{"formula": "KCd2F5", "sg": "Immm", "case": "(100) surface, 7.0 Å film", "xc": "HSE", "CBM depth below vacuum [eV]": 2.91}
{"formula": "alpha-Na₂UO₄", "case": "(100) surface plane, slab thickness = 11.4 Å", "xc": "HISS+SOC", "remark": "doubtful: the k-points may have missed a band edge, or a crossing of bands", "CBM depth below vacuum [eV]": 2.96}
{"formula": "BiSO", "sg": "I4/mmm", "case": "(100) surface plane, slab thickness = 3.9 Å", "xc": "HSEsol+SOC", "CBM depth below vacuum [eV]": 3.54}
{"formula": "InP", "sg": "P4₂/mnm", "case": "(100) surface plane, slab thickness = 10.8 Å", "xc": "GGA-PBEsol", "CBM depth below vacuum [eV]": 4.15, "measured": "InP (F-43m): electron affinity = 4.3 eV ((100) face, cleaned and annealed surface, UV photoemission)"}